hexagonal TaVC2 (space group P-6m2, No. 187) / MACE-MPA-0 (machine-learned potential) (remark: without LO-TO splitting) / top optical phonon: 575 cm-1
trigonal LaYO3 (space group P-3m1, No. 164), -1.5% equibiaxial strain in (0001) / DFT (PBEsol) (remark: doubtful) / hole mass (harmonic mean over directions): 6.957 m_e
trigonal Mg3Zn5O8 (space group P3m1, No. 156), 12% unlike-species pairs, P3m1 ordering / HSE03 (remark: doubtful: it includes the strain energy of another functional's geometry) / energy relative to the P3m1 order with 25% unlike pairs: 1.492 meV/atom
tetragonal Pb4C3Ge (space group P-4m2, No. 115), +2% equibiaxial strain in (001) / DFT (PBEsol) / volume: 22 Å³/atom
monoclinic In2GaAlO6 (space group Cm, No. 8), under uniaxial strain of -3% in the [010] direction / DFT (PBEsol) / mean electron mass: 0.22 m_e
trigonal MgIn2HfO6 (space group P-3m1, No. 164) / r2SCAN meta-GGA / energy of formation: -2.4 eV/atom
rhombohedral CoAuAgPb (space group R-3m, No. 166), external pressure of 5 GPa / DFT (PBE) / density of states within about 0.2 eV of the Fermi level: 0.881 states/eV per atom / spin polarisation near the Fermi level: -65.02 % / largest spin moment on one atom: 1.417 μB
face-centered cubic Pd / revTPSS / density of states within about 0.2 eV of the Fermi level: 2.075 states/eV per atom / mean Fermi velocity: 2.966 10⁵ m/s / shear modulus (Hill average): 53.84 GPa / Young's modulus (Hill average): 148.6 GPa / elastic constant C11: 246.4 GPa / elastic constant C12: 186.6 GPa; vs measured: shear modulus 43 GPa (polycrystal, coarse-grained, fully dense), Young's modulus 123 GPa (polycrystal, 293 K), C11 224 GPa (fcc), C12 177.1 GPa (single crystal, 293 K, ultrasonic)